Computed values

FrCsBaSrF₆ (F4̄3m, cubic) by MS1 (remark: doubtful: the cell and its end members may not have kept one structure) -> enthalpy of mixing ΔH_mix from the Fm3̄m end members Fr₂BaSrF₆ and Cs₂BaSrF₆ 0.037 meV/atom